Computed values

Task: estimate the DFT-r2SCAN result for Na6BaHg2 (P4/mmm).
Answer: ΔHf -0.18 eV atom⁻¹

Task: estimate the DFT-r2SCAN result for Y12Pd5In (Immm).
Answer: abs. cross section per particle volume (small sphere in water, 400–700 nm) 23 μm²/μm³ and abs. cross section per particle volume (small sphere in water, 700–1350 nm) 5.2 μm²/μm³

Q: What does DFT-r2SCAN give for Ta5Ru (C2/m)?
A: The Ta 5d PDOS per atom integrated over occupied states is 4.0, the DOS-weighted average of E − EF over occupied Ta 5d states is -2.05 eV, the Ru 4d PDOS per atom integrated over occupied states is 7.3 and the DOS-weighted average of E − EF over occupied Ru 4d states is -2.91 eV.

Q: What does r²SCAN+rVV10 give for Li3AmTe3 (R-3)?
A: The calculated band gap Eg is 0.00 eV.

Q: What does r²SCAN+rVV10 give for NpBr3 (Cmcm)?
A: The total magnetic moment per atom is 0.00 μ_B/atom.

Q: What does DFT-r2SCAN give for RbP4N7 (Pnma)?
A: The electric field gradient Vzz at Rb is -4.00 ×10²¹ V/m², the EFG asymmetry parameter η at the Rb site is 0.17, the Rb NQCC (absolute value) is 12.9 MHz and the highest nuclear quadrupole resonance frequency of rubidium is 6.49 MHz.

Q: What does r²SCAN+U shifted to the HSE06 gap give for CaNi2O3(O2) (Pmmn)?
A: The n(0) is 2.37, the optical dielectric constant is 5.62, the RI at 589 nm is 2.71, the long-wavelength birefringence is 0.794, the birefringence at a wavelength of 589 nm is 1.377 and the photon energy at which the direct absorption coefficient reaches 1 μm⁻¹ is 1.90 eV.

Q: What does DFT-r2SCAN give for Na4Ce3NpS8 (R-3m)?
A: The average electron effective mass is 1.20 mₑ.

Task: estimate the r²SCAN+rVV10 result for PuI2F (R3m).
Answer: total magnetic moment per atom 1.25 μ_B/atom

Task: estimate the DFT-r2SCAN result for LiErSeS (R3m).
Answer: cell volume per atom 21.2 Å3/atom

Task: estimate the r²SCAN+U result for KNaVO3 (C2/c).
Answer: total magnetic moment per atom 0.17 μ_B/atom

Q: What does r²SCAN+rVV10 give for PaTe2Br2 (C2/m)?
A: The Pa 6d PDOS per atom integrated over occupied states is 2.6, the Pa 5f PDOS per atom integrated over occupied states is 1.8, the DOS-weighted average of E − EF over occupied Pa 5f states is -1.57 eV, the Te 5s PDOS per atom integrated over occupied states is 1.8, the DOS-weighted average of E − EF over occupied Te 5s states is -11.14 eV and the Te 5p PDOS per atom integrated over occupied states is 4.1.

Q: What does r²SCAN+rVV10 give for C12H8Cl4N2 (C2/c)?
A: The average electron effective mass is 7.20 mₑ.

Task: estimate the DFT-r2SCAN result for Fe7Co (Immm).
Answer: average Bader volume of Fe 11.5 Å^3 and average Bader volume of Co 12.0 Å^3

Q: What does DFT-r2SCAN give for K2Al2H2O3 (C2/m)?
A: The electron effective mass along [010] is 0.87 mₑ, the a-axis electron effective mass is 1.1 mₑ and the electron effective mass perpendicular to the ab plane is 3.0 mₑ.

Q: What does r²SCAN+U give for Ac2CuO4 (I4/mmm)?
A: The electric field gradient Vzz at Cu is -12.1 ×10²¹ V/m², the EFG asymmetry parameter η at the Cu site is 0.00, the Cu NQCC (absolute value) is 64.3 MHz, the highest nuclear quadrupole resonance frequency of copper is 32.2 MHz, the electric field gradient Vzz at Ac is -32.0 ×10²¹ V/m² and the EFG asymmetry parameter η at the Ac site is 0.00.